Simulation summary

Task: estimate the TM result for Fe12Si3Ge in Pm-3m (remark: doubtful: it includes the strain energy of another functional's geometry).
Answer: enthalpy of mixing ΔH_mix from the Fm-3m end members Fe3Ge and Fe3Si 1.889 meV/atom